Calculated properties

Formula, Case, Method, Remark, "H binding energy (positive if bound) relative to interstitial H 4.9 Å into GaN, Fermi level at the GaN VBM [eV]", "H binding energy, interstitial reference 4.9 Å into the GaN (positive = bound), EF at the GaN midgap [eV]", "Dissociation energy to interstitial H 4.9 Å inside the GaN, Fermi level at the bottom of the GaN conduction band [eV]"
"•N≡Ga3 dangling bond with an added H, near the interface of Si₃N₄ on polar-face GaN", "distance from interface 2 1.1 Å, within GaN, (0001̄) N-face in contact with Si₃N₄", hybrid DFT (HSE06), one site in one model; a lower structure may be missing; not checked against measurements, 1.19, 2.55, 2.55